Crystal, System, Method, Remark, Result
amorphous Si84Mg16 oxynitride with 49% N, -, r²SCAN+rVV10, a learned potential made the glass, mean Born effective charge of magnesium 2.12 e; mean Born effective charge of nitrogen -2.20 e; mean Born effective charge of oxygen -1.87 e; mean Born effective charge of silicon 3.16 e
a-TiO2-Ta2O5 (molar ratio 85.7:14.3), -, r²SCAN+rVV10, a learned potential made the glass, specific heat capacity in the harmonic approximation at 500 K 0.593 J/(g K); specific heat capacity in the harmonic approximation at 600 K 0.616 J/(g K)
a-Si0.91Ca0.09O0.67N0.82, -, r²SCAN with HSE06's shift, a learned potential made the glass, calculated optical band gap Eg from the Tauc plot 5.178 eV; index of refraction at 633 nm 1.823
amorphous In2O3, Al on In's site, HSE06 hybrid DFT, this method missed its lab check; a learned potential made the glass; often inside a band, "standard deviation of the vertical +1 → 0 trap level above the valence band edge, taken over sites 0.20 eV"